compound; symmetry; functional; remark; ΔHf [eV per atom]
Ti4MoCo3; P4/mmm; DFT-HSE06; doubtful: it includes the strain energy of another functional's geometry; -0.1
IrPt4Ni7; P-3m1; DFT (LDA); doubtful: it includes the strain energy of another functional's geometry; 0.0
LuAu3; Pmmn; DFT-HSE06; -; -0.7
Ca4YSe5 (calcium yttrium selenide); I4/mmm; rev-vdW-DF2; doubtful: it includes the strain energy of another functional's geometry; -2.0